Calculated properties

Formula & Symmetry & System & Method & Average outward displacement of the defect's nearest neighbors [angstrom] & Maximum host-atom displacement [angstrom] \\
\hline
WMoTe4 & P21/m & neutral Te vacancy (site 2 of 4), 24-atom cell & PBE+D3(BJ) & 0.107 & 0.137 \\